monoclinic HfO2 in P21/c, interstitial Ni, net spin 0 μB at charge +2 and 1 μB at charge +1 by HSE06 (remark: a lower electronic state was found; such energies were too low in their lab check) → vertical emission energy if radiative (electron capture at charge +2) 1.66 eV, vertical photoionization energy (electron release from charge +1) 4.36 eV
unpassivated Ta(110) surface, reaction B2H6 → H* + B2H5* (dissociative adsorption), 1.23 nm² cell by r2SCAN+rVV10 (remark: not checked against measurements) → reaction energy (from the separated reactants to the product, at the best site found) -2.49 eV
c-BAs, B-site Mo (Mo_B), neutral, 1 unpaired electron by HSE06 (partly with r2SCAN force constants) + T-matrix (remark: not checked against measurements; leaves out scattering by the defect's spin or reorientation; rough, as its electronic state depends on the k-points) → lowest resonant phonon-scattering frequency (sharp or broad, from the scattering phase shifts) 2.8 THz
In-O hydrolysis step in acidic wet etching of In₂O₃ (modeled by the InF₂(H₂O)-OIn(OH)₂(H₂O) cluster) with aqueous H₃O⁺, 3 further explicit waters, etchant at 1 mol/L, hydrolysis by PBE0-D3(BJ)/SMD//B3LYP-D4 (remark: this method missed its lab check; the metal has fewer neighbors than in many solids, so may react far more easily than its film; the metal may hold too few waters; ωB97M-V's barriers on metals are below measured ones; forms with a further bridge, which can be much lower, were left out) → Gibbs energy barrier at 25 °C (largest rise from the reactants or any minimum reached first) 41.8 kJ/mol
the aqueous equilibrium [Ba(H2O)9]²⁺ + C2H6O7P2²⁻ ⇌ [Ba(C2H6O7P2)(H2O)7] + 2 H2O, ligand, in any protonation state: 1-hydroxyethane-1,1-diphosphonate by ωB97M-V/SMD//B3LYP-D4 with no outer waters (remark: this method missed its lab check; the method's mean absolute error on like measurements is 9.3 log units) → log10 of the binding constant at 25 °C 8.5, standard Gibbs energy of reaction at 25 °C -48.8 kJ/mol
amorphous ternary oxide containing gallium and zinc in a mole ratio of 1 to 5, Zn atom (bonded to 3 O and 1 H; to 4 O without the defect; 2.12 Å from the defect) at an O vacancy holding one H (charge +1; as H on metal; the missing O was bonded to 1 Ga and 2 Zn; nearest metals Ga at 1.7 Å, Zn at 1.9 Å, Zn at 2.1 Å, Ga at 3.2 Å and Zn at 3.2 Å) by r2SCAN (remark: not checked against measurements; a learned potential made the glass; without the cell's charged background, about 0.2 eV higher per unit of positive charge; with the core hole its sign may differ) → initial-state Zn 1s binding-energy shift (relative to its element's mean in the defect-free film) 0.79 eV, initial-state Zn 1s binding-energy shift (relative to the same atom without the defect) 1.11 eV
monoclinic ZrO2 in P21/c, In on Zr's site, charge +1, spin 1, about C1 symmetry, nucleus: O with 2 Zr at 2.08 to 2.13 Å and 1 O at 2.32 Å, 2.98 Å from the atom with the most spin by DD-PBE0 on HSE06 geometries (remark: a lower, rearranged state exists) → isotropic ¹⁷O hyperfine coupling a -21.5 MHz, axial ¹⁷O hyperfine coupling b (A∥ = a + 2b) -48.6 MHz, quadrupole coupling eQVzz/h of ¹⁷O -11.4 MHz, net spin on the atom (in its Voronoi cell) 0.630 electrons
solid Al2(tBu)4(C2H5N2)(NH2) (C2H5N2 has SMILES C=N[N-]C), molecular crystal, space group P21/c, 4 formula units per primitive cell by PBE0-D4//rev-vdW-DF2 (remark: the same calculation in rev-vdW-DF2 missed its lab check on differences between like compounds) → static sublimation energy (no vibrations) 102.0 kJ/mol, sublimation enthalpy at 298 K (estimated as the static energy minus 2RT) 97.1 kJ/mol, D4 dispersion part of the static sublimation energy 121.2 kJ/mol
HfZrO4 in Pc, Sc on Hf's site next to Ta on Hf's site, polar orthorhombic phase, Hf and Zr in alternate (001) planes, charge -1, spin 1/2, about C1 symmetry, nucleus: Zr with 7 O at 2.04 to 2.26 Å, 3.44 Å from the atom with the most spin by r2SCAN on HSE06 geometries (remark: hardly checked against measurements for such a metal; the isotropic part lacks core polarization; in a test radical the isotropic part was over 25% off the all-electron value) → axial ⁹¹Zr hyperfine coupling b (A∥ = a + 2b) -0.65 MHz
gas-phase protolysis Cu(hfac)(vtms) + CH3OH → Cu(CH3O)(vtms) + Hhfac, Hhfac: hexafluoroacetylacetone (enol), hfac: hexafluoroacetylacetonate, vtms: vinyltrimethylsilane, SiC5H12 by collision-limit rate theory on ωB97M-V//ωB97X-D3(BJ) (remark: this method missed its lab check on rates; no saddle was found, and the real rate may be far lower) → log10 of an upper bound on the reaction probability per collision (100 °C, high-pressure limit) -18.3, log10 of an upper bound on the reaction probability per collision (200 °C, high-pressure limit) -14.1, log10 of an upper bound on the reaction probability per collision (300 °C, high-pressure limit) -11.4, log10 of an upper bound on the reaction probability per collision (400 °C, high-pressure limit) -9.5
amorphous indium gallium zinc oxide with an atomic ratio of In:Ga:Zn = 5:1:3, Ga atom (bonded to 5 O; 3.73 Å from the defect) at interstitial H (charge +1; as a hydroxyl; nearest metals In at 2.6 Å, In at 2.6 Å, In at 2.7 Å, In at 2.7 Å and In at 2.8 Å) by r2SCAN (remark: such values missed their lab check; a learned potential made the glass; the sign means little, as η is near 1) → quadrupole coupling C_Q of ⁷¹Ga 10.0 MHz, field-gradient asymmetry η 0.91
TiN(111), with a full layer of NH in the places of the next N, C atom (bonded to H and 2 C) of intact adsorbed hexafluoroacetylacetone (enol), coverage 1.08 per nm² by r2SCAN ΔSCF on r2SCAN+rVV10 geometries (remark: its lab check passed, but had no case like this; an idealized termination; a bond of the surface opens) → core-level C 1s binding energy (from the Fermi level, calibrated to one measured line) 284.99 eV
transition state of the gas-phase ligand exchange Pt(CH3)2(cod) + SiH(CH3)3 → PtH(CH3)(cod) + Si(CH3)4, singlet path, step 1 of 2; cod: 1,5-cyclooctadiene by ωB97X-D3(BJ) → Pt-C distance (bond that the reaction breaks) 2.16 Å, Pt-C Mayer bond order (bond that the reaction breaks) 0.88, Si-H distance (bond that the reaction breaks) 1.58 Å, Si-H Mayer bond order (bond that the reaction breaks) 0.69, Pt-H distance (bond that the reaction forms) 1.76 Å, Pt-H Mayer bond order (bond that the reaction forms) 0.23
α-quartz SiO₂ in P3₂21, Si-site Pb (Pb_Si), charge -1, spin 1/2, about C1 symmetry, nucleus: O with 1 Si at 1.59 Å and 1 Pb at 2.18 Å, 2.18 Å from the atom with the most spin by HSE06 → isotropic ¹⁷O hyperfine coupling a -113 MHz, axial ¹⁷O hyperfine coupling b (A∥ = a + 2b) -42.0 MHz, quadrupole coupling eQVzz/h of ¹⁷O 4.44 MHz, field-gradient asymmetry η 0.70, net spin on the atom (in its Voronoi cell) 0.249 electrons, net s spin on the atom (in its PAW sphere) 0.014 electrons
polar orthorhombic (Pca21) HfO₂ with Nd on 6.25% of the cation sites and compensating vacancies on 1.56% of the O sites, (001) film at 0% biaxial strain, one quasi-random Hf30Nd2O63 cell, lowest unconstrained path found for polarization reversal in 32 formula units by r2SCAN+rVV10 (remark: not checked against measurements) → switching barrier 38.7 meV per formula unit
amorphous SiO2 between TiN(001) electrodes with 1.7 more O per nm², O on N's site (in the electrode's outer plane; nearest its centre are O at 0.0 Å, Ti at 2.1 Å and Ti at 2.2 Å) in a stack by PBEsol on r2SCAN geometries (remark: atoms' shifts narrowly missed their lab check; one small model of the interface) → initial-state N 1s binding-energy shift caused by the defect (mean over 3 atoms 3.0 Å from the defect's centre) 0.03 eV, initial-state O 1s binding-energy shift caused by the defect (one atom 3.0 Å from the defect's centre) -0.01 eV, initial-state O 1s binding-energy shift caused by the defect (one atom 3.2 Å from the defect's centre) 0.06 eV, initial-state Ti 2p binding-energy shift caused by the defect (one atom 3.6 Å from the defect's centre) 0.02 eV